DFT-r2SCAN run on Pd₆Cu₅Sn (space group Cmmm) finished: plasma frequency = 4.46 eV, rms Fermi velocity = 6.74 ×10⁵ m/s, resistivity times mean free path = 18.0 ×10⁻¹⁶ Ω m², lowest plasma frequency = 4.21 eV, highest plasma frequency = 4.80 eV, resistivity times mean free path along best axis = 15.5 ×10⁻¹⁶ Ω m²
DFT-r2SCAN run on Ca₃Au₄Si₂ (space group C2/m) finished: plasma frequency = 3.78 eV, rms Fermi velocity = 5.51 ×10⁵ m/s, resistivity times mean free path = 20.9 ×10⁻¹⁶ Ω m², lowest plasma frequency = 2.16 eV, highest plasma frequency = 4.98 eV, resistivity times mean free path along best axis = 12.4 ×10⁻¹⁶ Ω m²
DFT-r2SCAN run on Sr₂RhAgC (space group P4/mmm) finished: plasma frequency = 4.22 eV, rms Fermi velocity = 7.05 ×10⁵ m/s, resistivity times mean free path = 20.0 ×10⁻¹⁶ Ω m², lowest plasma frequency = 2.12 eV, highest plasma frequency = 6.66 eV, resistivity times mean free path along best axis = 8.18 ×10⁻¹⁶ Ω m²
DFT-r2SCAN run on Fe₂Al (space group C2/m) finished: plasma frequency = 5.31 eV, rms Fermi velocity = 5.28 ×10⁵ m/s, resistivity times mean free path = 11.7 ×10⁻¹⁶ Ω m², lowest plasma frequency = 4.85 eV, highest plasma frequency = 5.58 eV, resistivity times mean free path along best axis = 10.3 ×10⁻¹⁶ Ω m²